| formula | space group | system | theory | remark | result |
|---|---|---|---|---|---|
| hexagonal BiSbTe4 | P-6m2 | - | SevenNet-0 (machine-learned potential) | doubtful: it includes the strain energy of another functional's geometry | energy of formation -0.07 eV per atom |
| rhombohedral Cd5SSe2Te2 | R3m | - | GGA-PBEsol | without LO-TO splitting | top optical phonon 267 cm⁻¹ |
| monoclinic HfZr2TiO8 | P2/m | -1% biaxial strain in the (001) plane | GGA-PBEsol | - | volume 12.0 Å³ per atom |
| Cd2PCl | - | sheet, +1.6% uniaxial strain in its plane, at right angles to a shortest lattice vector | GGA-PBE | - | energy relative to the unstrained cell 0.633 meV/atom; uniaxial stress, positive in tension 0.403 N/m |